With DFT (PBEsol), we obtain for Hf3Pb [Pm-3n] a density of states N(E) averaged over approximately EF ± 0.2 eV of 1.224 states/eV per atom.
With DFT (PBEsol), we obtain for FeY2BaO6 [R-3] a density of states N(E) averaged over approximately EF ± 0.2 eV of 0.494 states/eV per atom, a spin polarisation near the Fermi level of -100 % and a largest local spin magnetic moment μ_spin of 1.746 Bohr magnetons.
Calculations on Pb3BiPu4 [Pm-3m] with PBEsol+SOC (remark: not the ground state) yield a density of states N(E) averaged over approximately EF ± 0.2 eV of 4.072 states/eV per atom, a largest local spin magnetic moment μ_spin of 4.649 Bohr magnetons and a maximum absolute m_orb over all atomic sites of 3.197 Bohr magnetons.
Calculations on half-Heusler MgCuSb [F-43m] (+3% biaxial strain in the (001) plane, other dimensions held) with DFT-LDA yield a density of states N(E) averaged over approximately EF ± 0.2 eV of 0.165 states/eV per atom, a ⟨vF⟩ of 6.620 10⁵ m/s, a strain energy of 16.91 meV atom⁻¹ and an average in-plane stress (σxx + σyy)/2 (tensile > 0) of 4.375 GPa.
With vdW-DF-C09, we obtain for Sn4Pd [Ccce] ([100] axis strained uniaxially by +2%) (remark: doubtful) a density of states N(E) averaged over approximately EF ± 0.2 eV of 0.401 states/eV per atom.
With DFT (r2SCAN), we obtain for NiRu3 [Pmm2] (under biaxial strain of -1.5% in the (001) plane) a density of states N(E) averaged over approximately EF ± 0.2 eV of 0.990 states/eV per atom, a ⟨vF⟩ of 3.524 10⁵ m/s, a strain energy of 11.16 meV atom⁻¹ and an average in-plane stress (σxx + σyy)/2 (tensile > 0) of -8.989 GPa.
Calculations on Au3V [Pm-3m] (in the VRh3 lattice) with DFT (r2SCAN) yield a density of states N(E) averaged over approximately EF ± 0.2 eV of 0.594 states/eV per atom, a ⟨vF⟩ of 3.304 10⁵ m/s, a spin polarisation near the Fermi level of 27.10 %, a G_VRH of 67.56 GPa, a Hill Young's modulus EH of 193.2 GPa and a second-order elastic constant C11 of 494.0 GPa.
Calculations on Cu3AsS4 [P-43m] with hybrid DFT (HSE06) yield a density of states N(E) averaged over approximately EF ± 0.2 eV of 0.106 states/eV per atom.
With DFT (PBEsol), we obtain for Ru3Ag2Co2 [Cm] a density of states N(E) averaged over approximately EF ± 0.2 eV of 1.161 states/eV per atom, a spin polarisation near the Fermi level of -7.71 % and a largest local spin magnetic moment μ_spin of 1.477 Bohr magnetons.
With DFT (r2SCAN), we obtain for GaIr4La2Si3 [P-4m2] a density of states N(E) averaged over approximately EF ± 0.2 eV of 0.569 states/eV per atom.
With DFT (PBEsol), we obtain for DyCsS2 [R-3m] (in the CsLuS2 lattice) a density of states N(E) averaged over approximately EF ± 0.2 eV of 1.480 states/eV per atom, a ⟨vF⟩ of 0.450 10⁵ m/s, a spin polarisation near the Fermi level of -100 % and a largest local spin magnetic moment μ_spin of 4.824 Bohr magnetons.
With hybrid DFT (HSE06), we obtain for Ni2CuGa [P4/mmm] a density of states N(E) averaged over approximately EF ± 0.2 eV of 0.182 states/eV per atom, a G_VRH of 72.19 GPa, a Hill Young's modulus EH of 190.1 GPa, a second-order elastic constant C11 of 253.4 GPa, a second-order elastic constant C12 of 103.8 GPa and a second-order elastic constant C13 of 157.9 GPa.
Calculations on Fe6CSi2 [P-62m] (FM) with DFT-LDA yield a density of states N(E) averaged over approximately EF ± 0.2 eV of 0.876 states/eV per atom, a spin polarisation near the Fermi level of -56.43 % and a largest local spin magnetic moment μ_spin of 2.027 Bohr magnetons.
Calculations on Fe4Pt3 [I4/mmm] with DFT (PBEsol) yield a density of states N(E) averaged over approximately EF ± 0.2 eV of 0.955 states/eV per atom, a spin polarisation near the Fermi level of -50.90 % and a largest local spin magnetic moment μ_spin of 2.745 Bohr magnetons.
With DFT (r2SCAN), we obtain for V2HfC2 [R-3m] ([11-20] axis strained uniaxially by +3%) a density of states N(E) averaged over approximately EF ± 0.2 eV of 0.396 states/eV per atom, a strain energy of 11.73 meV atom⁻¹ and a stress along the uniaxial loading direction (positive for tension) of 10.66 GPa.
Calculations on rhombohedral Bi [R-3m] (-2% biaxial strain in the (10-10) plane) with WC yield a density of states N(E) averaged over approximately EF ± 0.2 eV of 0.115 states/eV per atom.